Calculated properties

compound & case & theory & remark & ΔG of TS1 for Si-O bond formation at 25 °C with respect to the separate reactants [kJ/mol] \\
\hline
Si(NHSiH3)2(NH2)-NHSiH3 + H3O⁺ acid hydrolysis reaction in water (Si–N cleavage, silicon nitride cluster model) & 1 M etchant, 3 more waters treated explicitly, associative channel & r2SCAN-D4/SMD//B3LYP-D4 & this method missed its lab check; no saddle was found, so a constrained structure stands in for it & 18.0 \\